| compound | symmetry | method | computed smallest direct gap [eV] |
|---|---|---|---|
| Pb6SSe5 | C2/m | DFT-PBE | 0.446 |